First-principles data

[r²SCAN] Fe3Sn (P63/mmc, hexagonal), alternating spin-up and spin-down (0001) planes (remark: doubtful: it includes the strain energy of another functional's geometry): energy relative to the ferromagnetic start = 271.8 meV per Fe atom
[LDA] Fe2PBr (P4mm, tetragonal), treated as non-magnetic (remark: doubtful: it includes the strain energy of another functional's geometry): energy relative to the ferromagnetic start = -121.6 meV per Fe atom